Q: What does r2SCAN give for Ga2In2N3As in Cm?
A: The density of states within about 0.4 eV of the Fermi energy is 0.100 states/eV per atom.

Q: What does HSE06 give for cadmium incorporated on the silver sublattice in AgAu3La4 in Pm (1 in 4)?
A: The density of states within about 0.4 eV of the Fermi energy is 0.699 states/eV per atom.

Task: estimate the r2SCAN result for Ta substituting for Nb in Nb2C in Pbcn (1 in 16).
Answer: density of states within about 0.4 eV of the Fermi energy 0.468 states/eV per atom

Q: What does HSE12 give for Pd3Ti in I4/mmm?
A: The density of states within about 0.4 eV of the Fermi energy is 0.287 states/eV per atom.

Task: estimate the HSE06 result for a neutral carbon-site vacancy in Zr5C2N3 in I4/mmm (50-atom cell).
Answer: density of states within about 0.4 eV of the Fermi energy 0.217 states/eV per atom

Task: estimate the r2SCAN+SOC result for a neutral Te vacancy (site 1 of 2) in Y8SiBi3Te4 in R-3m (32-atom cell).
Answer: density of states within about 0.4 eV of the Fermi energy 0.438 states/eV per atom

Task: estimate the PBEsol result for TiZr5N6 in C2/m.
Answer: density of states within about 0.4 eV of the Fermi energy 0.374 states/eV per atom

Task: estimate the PBEsol result for Sc substituting for Nb in Nb2GaC MAX phase in P63/mmc (1 in 16).
Answer: density of states within about 0.4 eV of the Fermi energy 0.388 states/eV per atom

Task: estimate the PBEsol result for Zr substituting for Hf in HfCoAl2 in P4/mmm (1 in 8).
Answer: density of states within about 0.4 eV of the Fermi energy 0.653 states/eV per atom and maximum site-projected spin moment 0.299 μB

Task: estimate the HSE06 result for a neutral tellurium-site vacancy in ordered Cu2Te0.5Se2.5 in Pmmn (40-atom cell).
Answer: density of states within about 0.4 eV of the Fermi energy 0.395 states/eV per atom

Q: What does PBEsol give for AuBa2 in Fd-3m?
A: The density of states within about 0.4 eV of the Fermi energy is 0.871 states/eV per atom, the modulus of rigidity (Hill average) is 5.59 GPa, the Hill-averaged Young's modulus is 14.61 GPa, the c11 is 18.03 GPa, the c12 is 9.76 GPa and the c44 is 6.85 GPa.

Task: estimate the r2SCAN result for a neutral In vacancy in Zr4InSiC2 in P-6m2 (32-atom cell).
Answer: density of states within about 0.4 eV of the Fermi energy 0.416 states/eV per atom

Q: What does r2SCAN give for a neutral bismuth-site vacancy in Bi2InSr in P4/mmm (32-atom cell)?
A: The density of states within about 0.4 eV of the Fermi energy is 0.451 states/eV per atom.

Task: estimate the vdW-DF2 result for a neutral phosphorus-site vacancy in Ag6BaP2 in P4/mmm (36-atom cell).
Answer: density of states within about 0.4 eV of the Fermi energy 0.249 states/eV per atom

Q: What does PBEsol give for V3NbO8 in Pm?
A: The density of states within about 0.4 eV of the Fermi energy is 0.541 states/eV per atom, the spin polarization near the Fermi level is 84.65 % and the maximum site-projected spin moment is 1.100 μB.

Q: What does BEEF-vdW give for TaMnPt6 in P4/mmm?
A: The density of states within about 0.4 eV of the Fermi energy is 0.503 states/eV per atom, the spin polarization near the Fermi level is 17.36 % and the maximum site-projected spin moment is 4.030 μB.

Q: What does PBEsol give for a neutral calcium-site vacancy (8-fold site) in Pt4YCa3 in I4/mmm (32-atom cell)?
A: The density of states within about 0.4 eV of the Fermi energy is 0.309 states/eV per atom.

Task: estimate the r2SCAN result for Sc3AsTe2 in C2/c.
Answer: density of states within about 0.4 eV of the Fermi energy 0.544 states/eV per atom

Task: estimate the PBEsol result for ordered Ba0.5Sr0.5Au2 in P6/mmm.
Answer: density of states within about 0.4 eV of the Fermi energy 0.347 states/eV per atom

Q: What does LDA give for Sc4RuRh2Sn in R-3m?
A: The density of states within about 0.4 eV of the Fermi energy is 0.520 states/eV per atom.

Q: What does r2SCAN give for neutral boron on the manganese site in Mn2MoB4 in Immm (35-atom cell)?
A: The density of states within about 0.4 eV of the Fermi energy is 0.353 states/eV per atom, the spin polarization near the Fermi level is -3.51 %, the total spin magnetic moment of the cell is 18.27 μB and the maximum site-projected spin moment is 2.343 μB.

Q: What does r2SCAN+rVV10 give for neutral nitrogen in an interstitial position in Zn3Pd in C2/m (32-atom cell)?
A: The density of states within about 0.4 eV of the Fermi energy is 0.254 states/eV per atom.

Task: estimate the PBEsol result for a neutral F vacancy in CeSF in P4/nmm (24-atom cell).
Answer: density of states within about 0.4 eV of the Fermi energy 2.418 states/eV per atom, spin polarization near the Fermi level 83.31 %, total spin magnetic moment of the cell 8.054 μB and maximum site-projected spin moment 0.861 μB

Q: What does r2SCAN+SOC give for NbTi3C2N2 in Cmmm?
A: The density of states within about 0.4 eV of the Fermi energy is 0.353 states/eV per atom.